EV93 run on orthorhombic CrF₅ (space group #57) finished: max. atomic spin moment m_s = 0.962 μ_B